Computed values

HSE12 run on Ba4PtPd2 (I-42d, no. 122), Al_Pt defect, site fraction 1/4 finished: density of states within about 0.4 eV of the Fermi energy = 0.438 states/eV per atom
DFT-LDA run on MnZnSnSe4 (Imma, no. 74), Cu_Zn defect, site fraction 1/4 finished: density of states within about 0.4 eV of the Fermi energy = 0.336 states/eV per atom, spin polarization around the Fermi energy = 41.60 %, net μ_spin per cell = 17.29 Bohr magnetons, highest spin magnetic moment among all atomic sites = 4.382 Bohr magnetons
r2SCAN+D3(BJ)-ATM run on NbMo3S4Se4 (Pmm2, no. 25) finished: density of states within about 0.4 eV of the Fermi energy = 0.323 states/eV per atom
DFT-LDA run on ZrCoSiGe (R3m), As substituting for Si, 12.5% As finished: density of states within about 0.4 eV of the Fermi energy = 0.564 states/eV per atom
r²SCAN run on Hf2Ti2Al3 (Cmmm, no. 65), Zr_Hf defect, site fraction 1/8 finished: density of states within about 0.4 eV of the Fermi energy = 0.554 states/eV per atom
optB88-vdW run on Sc3FeSi3 (C2/m) finished: density of states within about 0.4 eV of the Fermi energy = 0.675 states/eV per atom
MS-B86bl run on LaNiGe (P4/nmm, no. 129), Vac_Ge (q = 0) defect, 24 atoms per supercell finished: density of states within about 0.4 eV of the Fermi energy = 0.793 states/eV per atom
HSE run on Ba2CuGa3Ge4 (P-4m2, no. 115), La_Ba defect, x_La = 25% (remark: doubtful) finished: density of states within about 0.4 eV of the Fermi energy = 0.277 states/eV per atom
HSE run on Zr2FeAl3 (R-3m), Hf substituting for Zr, 1 in 8 (remark: doubtful: the run may have ended in a false, metastable or unconverged electronic or spin state) finished: density of states within about 0.4 eV of the Fermi energy = 0.530 states/eV per atom, spin polarization around the Fermi energy = 7.95 %, net μ_spin per cell = 10.39 Bohr magnetons, highest spin magnetic moment among all atomic sites = 3.133 Bohr magnetons
r2SCAN+rVV10 run on Cu2SbTe3 (Cc, no. 9) finished: density of states within about 0.4 eV of the Fermi energy = 0.476 states/eV per atom
r²SCAN run on FeNi7 (P4/mmm, no. 123) finished: density of states within about 0.4 eV of the Fermi energy = 0.943 states/eV per atom, spin polarization around the Fermi energy = -69.91 %, highest spin magnetic moment among all atomic sites = 3.158 Bohr magnetons
WC run on Ti2HfNb2C5 (R3m) finished: density of states within about 0.4 eV of the Fermi energy = 0.281 states/eV per atom